crystal  case  theory  remark  vertical ionization energy [eV]
gaseous Co(iPr-amd)2  name: bis(N,N'-diisopropylacetamidinato)cobalt  B2GP-PLYP-D3(BJ)//ωB97X-D3(BJ)  not checked against measurements; not a one-electron transition, so may not be a spectrum's first strong band  6.95